Computed values

Ca2TiWO6 (space group P21/c, #14) by an independent-particle absorption spectrum (r2SCAN+U) → maximum theoretical power conversion efficiency (PCE) of a solar absorber layer 100 nm thick 14.1 %
SnSbTe3 (space group P21/m) by r2SCAN+rVV10 → volume per atom 32 A^3/atom